DFT results

LaCN2F [P21/m] was studied in r²SCAN, where its Pugh ratio (K/G) equals 2.35, its speed of sound (longitudinal) equals 5.45 km s⁻¹, its shear sound velocity equals 2.84 km s⁻¹, its Debye sound velocity v_D equals 3.18 km s⁻¹, its Debye temperature θ_D equals 398 K and its glass limit of κ_lat equals 1.1 W/m·K.
Within r²SCAN+rVV10, Sn6Sb2AsTe3 [C2/m] (remark: metallic, and in good metals electrons carry most of the heat) is found to have a Pugh ratio (K/G) of 2.62, a speed of sound (longitudinal) of 3.49 km s⁻¹, a shear sound velocity of 1.76 km s⁻¹, a Debye sound velocity v_D of 1.97 km s⁻¹, a Debye temperature θ_D of 191 K and a glass limit of κ_lat of 0.41 W/m·K.
Within r²SCAN, Ag9Si2O8(NO3) [P1] is found to have a Pugh ratio (K/G) of 5.62, a speed of sound (longitudinal) of 3.90 km s⁻¹, a shear sound velocity of 1.48 km s⁻¹, a Debye sound velocity v_D of 1.68 km s⁻¹, a Debye temperature θ_D of 208 K and a glass limit of κ_lat of 0.66 W/m·K.
La2S3 (dilanthanum trisulfide) [Pnma] was studied in r²SCAN+rVV10, where its Pugh ratio (K/G) equals 2.09, its speed of sound (longitudinal) equals 5.03 km s⁻¹, its shear sound velocity equals 2.72 km s⁻¹, its Debye sound velocity v_D equals 3.03 km s⁻¹, its Debye temperature θ_D equals 309 K and its glass limit of κ_lat equals 0.68 W/m·K. Measurements on La2S3 (Pnma) find a Debye temperature of 317 K (α).
antifluorite dilithium polonide was studied in r²SCAN+rVV10, where its Pugh ratio (K/G) equals 1.43, its speed of sound (longitudinal) equals 3.07 km s⁻¹, its shear sound velocity equals 1.85 km s⁻¹, its Debye sound velocity v_D equals 2.04 km s⁻¹, its Debye temperature θ_D equals 209 K and its glass limit of κ_lat equals 0.44 W/m·K.
Zn3PdSr [Cmcm] was studied in r²SCAN (remark: metallic, and in good metals electrons carry most of the heat), where its Pugh ratio (K/G) equals 3.69, its speed of sound (longitudinal) equals 3.63 km s⁻¹, its shear sound velocity equals 1.62 km s⁻¹, its Debye sound velocity v_D equals 1.83 km s⁻¹, its Debye temperature θ_D equals 200 K and its glass limit of κ_lat equals 0.52 W/m·K.
Within r²SCAN, InAu2La [Pmmn] (remark: metallic, and in good metals electrons carry most of the heat) is found to have a Pugh ratio (K/G) of 6.35, a speed of sound (longitudinal) of 2.84 km s⁻¹, a shear sound velocity of 1.03 km s⁻¹, a Debye sound velocity v_D of 1.17 km s⁻¹, a Debye temperature θ_D of 121 K and a glass limit of κ_lat of 0.33 W/m·K.
CrInZnSe4 [Imma] was studied in r²SCAN, where its Pugh ratio (K/G) equals 2.19, its speed of sound (longitudinal) equals 4.44 km s⁻¹, its shear sound velocity equals 2.36 km s⁻¹, its Debye sound velocity v_D equals 2.64 km s⁻¹, its Debye temperature θ_D equals 277 K and its glass limit of κ_lat equals 0.63 W/m·K.
Within r²SCAN, Sc8Si3Te4S [R-3m] (remark: metallic, and in good metals electrons carry most of the heat) is found to have a Pugh ratio (K/G) of 1.52, a speed of sound (longitudinal) of 5.58 km s⁻¹, a shear sound velocity of 3.30 km s⁻¹, a Debye sound velocity v_D of 3.66 km s⁻¹, a Debye temperature θ_D of 385 K and a glass limit of κ_lat of 0.85 W/m·K.
Within r²SCAN, chalcopyrite copper aluminum selenide is found to have a Pugh ratio (K/G) of 2.28, a speed of sound (longitudinal) of 4.89 km s⁻¹, a shear sound velocity of 2.57 km s⁻¹, a Debye sound velocity v_D of 2.87 km s⁻¹, a Debye temperature θ_D of 307 K and a glass limit of κ_lat of 0.72 W/m·K.
Within r²SCAN, WMoNiP3 [C2/m] (remark: metallic, and in good metals electrons carry most of the heat) is found to have a Pugh ratio (K/G) of 1.91, a speed of sound (longitudinal) of 6.43 km s⁻¹, a shear sound velocity of 3.58 km s⁻¹, a Debye sound velocity v_D of 3.98 km s⁻¹, a Debye temperature θ_D of 492 K and a glass limit of κ_lat of 1.3 W/m·K.
Within r²SCAN, CrN (chromium(III) nitride) [P-6m2] (remark: metallic, and in good metals electrons carry most of the heat) is found to have a Pugh ratio (K/G) of 1.19, a speed of sound (longitudinal) of 8.67 km s⁻¹, a shear sound velocity of 5.46 km s⁻¹, a Debye sound velocity v_D of 6.01 km s⁻¹, a Debye temperature θ_D of 877 K and a glass limit of κ_lat of 2.6 W/m·K.